{"compound": "a-InZnO (In:Zn = 1:1)", "system": "O atom (bonded to 3 In and 1 Zn; 3.16 Å from the defect) at interstitial H (charge -1; as H on metal; nearest metals In at 2.0 Å, In at 2.0 Å, Zn at 2.8 Å, In at 2.9 Å and In at 3.8 Å)", "method": "DFT-r2SCAN", "remark": "not checked against measurements; a learned potential made the glass; usually not the lowest form at this charge; without the cell's charged background, about 0.2 eV higher per unit of positive charge; with the core hole its sign may differ", "initial-state ΔBE(O 1s) vs. the O mean in the defect-free film [eV]": -0.16, "defect-induced initial-state shift in the O 1s binding energy of the same atom [eV]": 0.03}
{"compound": "low-density non-crystalline InGaZnO4 (mass density 5.53 g/cm³)", "system": "O atom (bonded to 1 Ga and 2 Zn; to 1 In, 1 Ga and 2 Zn without the defect; 2.74 Å from the defect) at an O vacancy (charge 0; the missing O was bonded to 1 Ga and 2 Zn; nearest metals Ga at 1.4 Å, Zn at 1.8 Å, Ga at 2.9 Å, Zn at 3.1 Å and Ga at 3.8 Å)", "method": "DFT-r2SCAN", "remark": "not checked against measurements; a learned potential made the glass; with the core hole its sign may differ", "initial-state ΔBE(O 1s) vs. the O mean in the defect-free film [eV]": -0.26, "defect-induced initial-state shift in the O 1s binding energy of the same atom [eV]": -0.24}
{"compound": "amorphous In-Ga oxide (In:Ga = 1:1)", "system": "O atom (bonded to 1 In and 2 Ga; 3.37 Å from the defect) at an O vacancy (charge +2; the missing O was bonded to 1 In and 2 Ga; nearest metals Ga at 2.3 Å, Ga at 2.3 Å, Ga at 2.6 Å, Ga at 2.8 Å and In at 3.1 Å)", "method": "DFT-r2SCAN", "remark": "not checked against measurements; a learned potential made the glass; without the cell's charged background, about 0.2 eV higher per unit of positive charge; with the core hole its sign may differ", "initial-state ΔBE(O 1s) vs. the O mean in the defect-free film [eV]": -0.43, "defect-induced initial-state shift in the O 1s binding energy of the same atom [eV]": 0.12}
{"compound": "amorphous In-Ga-Zn oxide (In:Ga:Zn = 1:1:2)", "system": "O atom (bonded to 1 In, 1 Ga and 2 Zn; to 1 In, 1 Ga and 1 Zn without the defect; 3.74 Å from the defect) at an O vacancy holding two H (charge 0; as two H on metals; the missing O was bonded to 2 In and 2 Zn; nearest metals Zn at 2.1 Å, Zn at 2.2 Å, In at 2.2 Å, In at 2.5 Å and Zn at 3.5 Å)", "method": "DFT-r2SCAN", "remark": "not checked against measurements; a learned potential made the glass; with the core hole its sign may differ", "initial-state ΔBE(O 1s) vs. the O mean in the defect-free film [eV]": 0.11, "defect-induced initial-state shift in the O 1s binding energy of the same atom [eV]": 0.30}
{"compound": "amorphous mixed oxide of indium, gallium and zinc in the atomic proportions 1:3:6", "system": "O atom (bonded to 1 In and 3 Zn; 2.99 Å from the defect) at an O vacancy holding one H (charge -1; as H on metal; the missing O was bonded to 1 Ga and 3 Zn; nearest metals Zn at 1.4 Å, Zn at 1.4 Å, Zn at 1.6 Å, Zn at 3.4 Å and Zn at 3.4 Å)", "method": "DFT-r2SCAN", "remark": "not checked against measurements; a learned potential made the glass; metals trap two of the electrons, and in HSE06 such forms are almost never as stable as charge +1; without the cell's charged background, about 0.2 eV higher per unit of positive charge; with the core hole its sign may differ", "initial-state ΔBE(O 1s) vs. the O mean in the defect-free film [eV]": -0.26, "defect-induced initial-state shift in the O 1s binding energy of the same atom [eV]": -0.46}
{"compound": "amorphous mixed oxide of indium, gallium and zinc in the atomic proportions 1:3:2", "system": "O atom (bonded to 2 In and 2 Zn; 3.72 Å from the defect) at interstitial H (charge -1; as a hydroxyl; nearest metals Zn at 2.5 Å, In at 2.7 Å, Ga at 2.8 Å, In at 2.8 Å and In at 3.0 Å)", "method": "DFT-r2SCAN", "remark": "not checked against measurements; a learned potential made the glass; metals trap two of the electrons, and in HSE06 such forms are almost never as stable as charge +1; includes a lasting rearrangement of the glass; without the cell's charged background, about 0.2 eV higher per unit of positive charge; with the core hole its sign may differ", "initial-state ΔBE(O 1s) vs. the O mean in the defect-free film [eV]": 0.35, "defect-induced initial-state shift in the O 1s binding energy of the same atom [eV]": 0.19}
{"compound": "amorphous mixed oxide of indium, gallium and zinc in the atomic proportions 2:1:1", "system": "O atom (bonded to 1 In, 1 Ga and 1 Zn; 3.93 Å from the defect) at an O vacancy (charge +2; the missing O was bonded to 1 In, 2 Ga and 1 Zn; nearest metals Ga at 2.1 Å, Ga at 2.2 Å, In at 2.7 Å, Ga at 3.0 Å and Zn at 3.1 Å)", "method": "DFT-r2SCAN", "remark": "not checked against measurements; a learned potential made the glass; includes a lasting rearrangement of the glass; without the cell's charged background, about 0.2 eV higher per unit of positive charge; with the core hole its sign may differ", "initial-state ΔBE(O 1s) vs. the O mean in the defect-free film [eV]": -0.19, "defect-induced initial-state shift in the O 1s binding energy of the same atom [eV]": 0.34}
{"compound": "amorphous In-Ga-Zn oxide (In:Ga:Zn = 2:1:3)", "system": "O atom (neighbours Zn at 1.94 Å (which has 4 O), In at 2.10 Å (6 O), In at 2.13 Å (6 O), In at 2.32 Å (6 O)), defect-free, quenched sample 1", "method": "DFT-r2SCAN", "remark": "not checked against measurements; a learned potential made the glass", "initial-state ΔBE(O 1s) vs. the O mean in the defect-free film [eV]": -0.29}
{"compound": "amorphous In-Ga-Zn oxide (In:Ga:Zn = 4:2:3)", "system": "O atom (neighbours Ga at 1.84 Å (which has 4 O), Ga at 1.84 Å (4 O), In at 2.20 Å (6 O)), defect-free, quenched sample 3", "method": "DFT-r2SCAN", "remark": "not checked against measurements; a learned potential made the glass", "initial-state ΔBE(O 1s) vs. the O mean in the defect-free film [eV]": 0.20}
{"compound": "amorphous In-Ga oxide (In:Ga = 3:1)", "system": "O atom (bonded to 1 In and 2 Ga; 3.98 Å from the defect) at interstitial H (charge -1; as H on metal; nearest metals In at 1.8 Å, In at 1.9 Å, Ga at 2.8 Å, Ga at 3.0 Å and Ga at 3.7 Å)", "method": "DFT-r2SCAN", "remark": "not checked against measurements; a learned potential made the glass; usually not the lowest form at this charge; without the cell's charged background, about 0.2 eV higher per unit of positive charge; with the core hole its sign may differ", "initial-state ΔBE(O 1s) vs. the O mean in the defect-free film [eV]": -0.57, "defect-induced initial-state shift in the O 1s binding energy of the same atom [eV]": -0.05}
{"compound": "amorphous In-Ga oxide (In:Ga = 1:5)", "system": "O atom (bonded to 3 Ga; 3.17 Å from the defect) at an O vacancy holding one H (charge +1; as H on metal; the missing O was bonded to 1 In and 3 Ga; nearest metals Ga at 2.0 Å, In at 2.3 Å, Ga at 2.4 Å, Ga at 2.9 Å and In at 3.6 Å)", "method": "DFT-r2SCAN", "remark": "not checked against measurements; a learned potential made the glass; without the cell's charged background, about 0.2 eV higher per unit of positive charge; with the core hole its sign may differ", "initial-state ΔBE(O 1s) vs. the O mean in the defect-free film [eV]": 0.17, "defect-induced initial-state shift in the O 1s binding energy of the same atom [eV]": -0.17}
{"compound": "a-GaZnO (Ga:Zn = 5:1)", "system": "O atom (bonded to 3 Ga; 3.16 Å from the defect) (the lower in shift of 2 such) at interstitial H (charge +1; as a hydroxyl; nearest metals Ga at 2.5 Å, Ga at 2.5 Å, Zn at 2.6 Å, Zn at 2.9 Å and Ga at 3.1 Å)", "method": "DFT-r2SCAN", "remark": "not checked against measurements; a learned potential made the glass; without the cell's charged background, about 0.2 eV higher per unit of positive charge; with the core hole its sign may differ", "initial-state ΔBE(O 1s) vs. the O mean in the defect-free film [eV]": -0.34, "defect-induced initial-state shift in the O 1s binding energy of the same atom [eV]": 0.17}
{"compound": "amorphous-phase Ga2O3", "system": "O atom (bonded to 3 Ga; 3.59 Å from the defect) at an O vacancy holding two H (charge +2; as one H on metal and a hydroxyl; the missing O was bonded to 3 Ga; nearest metals Ga at 1.8 Å, Ga at 1.9 Å, Ga at 2.2 Å, Ga at 2.8 Å and Ga at 2.9 Å)", "method": "DFT-r2SCAN", "remark": "not checked against measurements; a learned potential made the glass; without the cell's charged background, about 0.2 eV higher per unit of positive charge; with the core hole its sign may differ", "initial-state ΔBE(O 1s) vs. the O mean in the defect-free film [eV]": 0.13, "defect-induced initial-state shift in the O 1s binding energy of the same atom [eV]": 0.18}
{"compound": "amorphous mixed oxide of indium, gallium and zinc in the atomic proportions 10:1:1", "system": "O atom (bonded to 3 In and 1 Zn; 3.47 Å from the defect) at interstitial H (charge -1; as H on metal; nearest metals In at 1.9 Å, In at 2.2 Å, In at 2.6 Å, In at 3.2 Å and In at 3.3 Å)", "method": "DFT-r2SCAN", "remark": "not checked against measurements; a learned potential made the glass; usually not the lowest form at this charge; without the cell's charged background, about 0.2 eV higher per unit of positive charge; with the core hole its sign may differ", "initial-state ΔBE(O 1s) vs. the O mean in the defect-free film [eV]": 0.03, "defect-induced initial-state shift in the O 1s binding energy of the same atom [eV]": -0.14}
{"compound": "a-GaZnO (Ga:Zn = 1:2)", "system": "O atom (bonded to 1 Ga and 3 Zn; 3.80 Å from the defect) (the higher in shift of 2 such) at interstitial H (charge +1; as a hydroxyl; nearest metals Ga at 2.4 Å, Zn at 2.5 Å, Zn at 2.5 Å, Zn at 2.6 Å and Zn at 2.8 Å)", "method": "DFT-r2SCAN", "remark": "not checked against measurements; a learned potential made the glass; includes a lasting rearrangement of the glass; without the cell's charged background, about 0.2 eV higher per unit of positive charge; with the core hole its sign may differ", "initial-state ΔBE(O 1s) vs. the O mean in the defect-free film [eV]": 0.66, "defect-induced initial-state shift in the O 1s binding energy of the same atom [eV]": 0.18}
{"compound": "a-GaZnO (Ga:Zn = 1:1)", "system": "O atom (bonded to 1 Ga and 2 Zn; 3.43 Å from the defect) at an O vacancy (charge +2; the missing O was bonded to 2 Ga and 2 Zn; nearest metals Ga at 1.8 Å, Ga at 2.4 Å, Zn at 2.5 Å, Zn at 2.8 Å and Zn at 2.8 Å)", "method": "DFT-r2SCAN", "remark": "not checked against measurements; a learned potential made the glass; includes a lasting rearrangement of the glass; without the cell's charged background, about 0.2 eV higher per unit of positive charge; with the core hole its sign may differ", "initial-state ΔBE(O 1s) vs. the O mean in the defect-free film [eV]": -0.17, "defect-induced initial-state shift in the O 1s binding energy of the same atom [eV]": 0.25}
{"compound": "amorphous mixed oxide of indium, gallium and zinc in the atomic proportions 2:1:2", "system": "O atom (neighbours Ga at 1.82 Å (which has 4 O), Ga at 1.92 Å (5 O), Zn at 1.92 Å (4 O)), sample 1, generated by quenching, no defect introduced", "method": "DFT-r2SCAN", "remark": "not checked against measurements; a learned potential made the glass", "initial-state ΔBE(O 1s) vs. the O mean in the defect-free film [eV]": 0.24}
{"compound": "amorphous mixed oxide of indium, gallium and zinc in the atomic proportions 3:1:1", "system": "O atom (bonded to 4 In; 3.43 Å from the defect) at interstitial H (charge -1; as H on metal; nearest metals In at 1.9 Å, In at 2.1 Å, In at 2.9 Å, In at 3.2 Å and In at 3.7 Å)", "method": "DFT-r2SCAN", "remark": "not checked against measurements; a learned potential made the glass; usually not the lowest form at this charge; includes a lasting rearrangement of the glass; without the cell's charged background, about 0.2 eV higher per unit of positive charge; with the core hole its sign may differ", "initial-state ΔBE(O 1s) vs. the O mean in the defect-free film [eV]": 0.33, "defect-induced initial-state shift in the O 1s binding energy of the same atom [eV]": -0.17}
{"compound": "amorphous mixed oxide of indium, gallium and zinc in the atomic proportions 1:1:4", "system": "O atom (bonded to 2 In and 2 Zn; 2.88 Å from the defect) at interstitial H (charge +1; as a hydroxyl; nearest metals Zn at 2.3 Å, Zn at 2.4 Å, Zn at 2.4 Å, In at 2.5 Å and Zn at 2.6 Å)", "method": "DFT-r2SCAN", "remark": "not checked against measurements; a learned potential made the glass; includes a lasting rearrangement of the glass; without the cell's charged background, about 0.2 eV higher per unit of positive charge; with the core hole its sign may differ", "initial-state ΔBE(O 1s) vs. the O mean in the defect-free film [eV]": 0.57, "defect-induced initial-state shift in the O 1s binding energy of the same atom [eV]": 0.12}
{"compound": "amorphous mixed oxide of indium, gallium and zinc in the atomic proportions 2:2:1", "system": "O atom (bonded to 2 In and 1 Ga; 3.27 Å from the defect) at interstitial H (charge +1; as a hydroxyl; nearest metals Zn at 2.5 Å, Zn at 2.6 Å, Ga at 2.7 Å, In at 2.7 Å and In at 2.9 Å)", "method": "DFT-r2SCAN", "remark": "not checked against measurements; a learned potential made the glass; without the cell's charged background, about 0.2 eV higher per unit of positive charge; with the core hole its sign may differ", "initial-state ΔBE(O 1s) vs. the O mean in the defect-free film [eV]": 0.00, "defect-induced initial-state shift in the O 1s binding energy of the same atom [eV]": 0.04}
{"compound": "a-InZnO (In:Zn = 1:5)", "system": "O atom (bonded to 4 Zn; 3.41 Å from the defect) at an O vacancy holding two H (charge +2; as one H on metal and a hydroxyl; the missing O was bonded to 3 In; nearest metals In at 2.1 Å, In at 2.2 Å, In at 2.9 Å, Zn at 3.5 Å and In at 3.6 Å)", "method": "DFT-r2SCAN", "remark": "not checked against measurements; a learned potential made the glass; without the cell's charged background, about 0.2 eV higher per unit of positive charge; with the core hole its sign may differ", "initial-state ΔBE(O 1s) vs. the O mean in the defect-free film [eV]": 0.25, "defect-induced initial-state shift in the O 1s binding energy of the same atom [eV]": 0.09}
{"compound": "amorphous mixed oxide of indium, gallium and zinc in the atomic proportions 5:1:3", "system": "O atom (of a hydroxyl; neighbours In at 2.18 Å (which has 6 O), In at 2.19 Å (6 O), In at 2.27 Å (5 O); H at 0.984 Å; 0.98 Å from the defect) at interstitial H (charge +1; as a hydroxyl; nearest metals In at 2.3 Å, In at 2.5 Å, In at 2.6 Å, Ga at 2.6 Å and In at 3.2 Å)", "method": "DFT-r2SCAN", "remark": "not checked against measurements; a learned potential made the glass; without the cell's charged background, about 0.2 eV higher per unit of positive charge; with the core hole its sign may differ", "initial-state ΔBE(O 1s) vs. the O mean in the defect-free film [eV]": 1.37, "defect-induced initial-state shift in the O 1s binding energy of the same atom [eV]": 1.79}
{"compound": "amorphous mixed oxide of indium, gallium and zinc in the atomic proportions 5:1:6", "system": "O atom (bonded to 1 In, 1 Ga and 2 Zn; 3.08 Å from the defect) at an O vacancy holding one H (charge -1; as H on metal; the missing O was bonded to 1 In and 3 Zn; nearest metals Zn at 1.6 Å, Zn at 1.8 Å, In at 2.0 Å, Zn at 2.2 Å and Zn at 3.1 Å)", "method": "DFT-r2SCAN", "remark": "not checked against measurements; a learned potential made the glass; it may ionize in a larger cell; metals trap two of the electrons, and in HSE06 such forms are almost never as stable as charge +1; without the cell's charged background, about 0.2 eV higher per unit of positive charge; with the core hole its sign may differ", "initial-state ΔBE(O 1s) vs. the O mean in the defect-free film [eV]": -0.09, "defect-induced initial-state shift in the O 1s binding energy of the same atom [eV]": -0.29}
{"compound": "amorphous In-Ga-Zn oxide (In:Ga:Zn = 3:1:2)", "system": "O atom (bonded to 1 In, 1 Ga and 1 Zn; 3.81 Å from the defect) at interstitial H (charge -1; as H on metal; nearest metals Zn at 1.7 Å, In at 2.0 Å, Ga at 2.9 Å, Zn at 2.9 Å and Zn at 3.2 Å)", "method": "DFT-r2SCAN", "remark": "not checked against measurements; a learned potential made the glass; usually not the lowest form at this charge; without the cell's charged background, about 0.2 eV higher per unit of positive charge; with the core hole its sign may differ", "initial-state ΔBE(O 1s) vs. the O mean in the defect-free film [eV]": -0.23, "defect-induced initial-state shift in the O 1s binding energy of the same atom [eV]": 0.12}